When Bi5Pd3Te (No. 156) is calculated with linear response in PBEsol, with spin-orbit coupling, the EPC constant λ calculated with SOC is 0.45.
We ran linear response in PBEsol, with spin-orbit coupling on Bi2Tl (No. 191) and found that its EPC constant λ calculated with SOC is 1.56.